DFT results

r2SCAN gives BiIn₅Se₄ in #71 a crystallographic density D_x of 6.922 g/cc, a mean NN distance of 2.890 angstrom, a lattice parameter a of 4.177 angstrom, a unit-cell edge length b of 6.003 angstrom, a lattice parameter c of 21.03 angstrom and an average In-site bond length (6 nearest neighbors) of 2.977 angstrom. r2SCAN gives Sc6CoZn5 in Immm a crystallographic density D_x of 5.078 g/cc, a mean NN distance of 2.798 angstrom, a lattice parameter a of 4.643 angstrom, a unit-cell edge length b of 6.654 angstrom, a lattice parameter c of 13.88 angstrom and an average Co-site bond length (8 nearest neighbors) of 2.773 angstrom.